Calculated properties

orthorhombic Hf₃P₈Si₃ [Imm2, No. 44], Hf-site Zr (ZrHf) (site 1 of 2), substituted fraction x = 1/6 by DFT (LDA) → a-axis length 7.076 angstrom, b-axis lattice constant 7.511 angstrom, c-axis lattice parameter 10.04 angstrom, average distance from the dopant site to its 6 nearest neighbors 2.599 angstrom, relative change in volume per atom 0.294 %
orthorhombic Fe₃Mn₂Ni₇ [Fmmm, No. 69] by DFT (r2SCAN) → a-axis length 5.224 angstrom, b-axis lattice constant 6.744 angstrom, c-axis lattice parameter 15.67 angstrom
trigonal Si₁₁Sn [P3m1, No. 156] by DFT (r2SCAN) → a-axis length 3.913 angstrom, c-axis lattice parameter 19.19 angstrom
tetragonal Ga₃PtY [I4̄m2, No. 119] by DFT (PBEsol) → a-axis length 4.047 angstrom, c-axis lattice parameter 10.84 angstrom, density ρ 9.224 g/cc, ⟨dNN⟩ 2.588 angstrom, shortest interatomic distance d_min 2.391 angstrom
ilmenite cadmium titanate by DFT (PBEsol) → a-axis length 5.242 angstrom, c-axis lattice parameter 14.85 angstrom, density ρ 5.873 g/cc, ⟨dNN⟩ 1.950 angstrom, average nearest-neighbor distance around Ti (CN = 6) 1.980 angstrom; vs experiment: a = 5.26, c = 14.94 Å (E2_2 (ilmenite type)), density 5.8 g/cm³ (ilmenite)
monoclinic ordered CaW₀.₅Mo₀.₅O₄ [C2, No. 5], Ca-site Y (YCa) (site 1 of 2), substituted fraction x = 1/4 by DFT (PBE) → a-axis length 7.447 angstrom, b-axis lattice constant 11.39 angstrom, c-axis lattice parameter 5.263 angstrom, average distance from the dopant site to its 8 nearest neighbors 2.395 angstrom, relative change in volume per atom -2.173 %
CdO₄Sn₃, 2D slab by DFT (PBEsol) → a-axis length 4.203 angstrom, b-axis lattice constant 7.215 angstrom, vertical height h between the lowest and highest atoms 2.284 angstrom
1T-titanium diselenide, Ti-site Bi (BiTi), substituted fraction x = 1/9 by PBE+D3(BJ) → a-axis length 3.580 angstrom, c-axis lattice parameter 5.805 angstrom, average distance from the dopant site to its 6 nearest neighbors 2.794 angstrom, relative change in volume per atom 5.077 %
monoclinic Pt₃Si₄Ti [Pm, No. 6], Si-site Zn (ZnSi) (site 2 of 4), substituted fraction x = 1/16 by DFT (r2SCAN) → a-axis length 5.567 angstrom, b-axis lattice constant 3.568 angstrom, c-axis lattice parameter 6.178 angstrom, average distance from the dopant site to its 8 nearest neighbors 2.666 angstrom, relative change in volume per atom 0.345 %
monoclinic GeN₄Si₂ [P2₁/m, No. 11], N-site O (ON) (site 2 of 4), substituted fraction x = 1/16 by DFT (r2SCAN) → a-axis length 7.746 angstrom, b-axis lattice constant 2.975 angstrom, c-axis lattice parameter 7.804 angstrom, average distance from the dopant site to its 3 nearest neighbors 1.814 angstrom, relative change in volume per atom 1.400 %
orthorhombic ordered W₀.₅Mo₀.₅S₀.₅Se₁.₅ [Pmn2₁, No. 31], Mo-site vanadium, substituted fraction x = 1/4 by rVV10 → a-axis length 3.325 angstrom, b-axis lattice constant 5.750 angstrom, c-axis lattice parameter 12.88 angstrom, average distance from the dopant site to its 6 nearest neighbors 2.499 angstrom, relative change in volume per atom -0.662 %
Hf3ZrO8 [I-42m], Si substituting for Hf (site 2 of 2), 1 in 6 by DFT (r2SCAN) → a-axis length 5.006 angstrom, c-axis lattice parameter 10.44 angstrom, average distance from the dopant site to its 4 nearest neighbors 1.677 angstrom, relative change in volume per atom -1.180 %
rhombohedral ordered Cd₀.₂₅Zn₀.₇₅S₀.₇₅Se₀.₂₅ [R3m, No. 160], Cd-site Sb (SbCd), substituted fraction x = 1/4 by DFT (PBEsol) → a-axis length 7.906 angstrom, c-axis lattice parameter 9.568 angstrom, average distance from the dopant site to its 4 nearest neighbors 2.730 angstrom, relative change in volume per atom 1.276 %
wurtzite aluminum nitride [P6₃mc, No. 186], N-site O (ON), substituted fraction x = 1/18 by DFT (PBE) → a-axis length 3.142 angstrom, c-axis lattice parameter 5.058 angstrom, average distance from the dopant site to its 4 nearest neighbors 1.966 angstrom, relative change in volume per atom 1.004 %
monoclinic Al₂Ga₂Sr [C2/m, No. 12], Sr-site La (LaSr), La doping level: 25% by DFT (PBEsol) → a-axis length 11.68 angstrom, b-axis lattice constant 4.400 angstrom, c-axis lattice parameter 8.818 angstrom, average distance from the dopant site to its 16 nearest neighbors 3.410 angstrom, relative change in volume per atom -1.092 %
tetragonal ordered Hf₀.₅Zr₀.₅GeO₄ [I4̄, No. 82], Ge-site Al (AlGe) (site 2 of 2), substituted fraction x = 1/4 by DFT (PBE) → a-axis length 4.911 angstrom, c-axis lattice parameter 10.62 angstrom, average distance from the dopant site to its 4 nearest neighbors 1.814 angstrom, relative change in volume per atom -0.225 %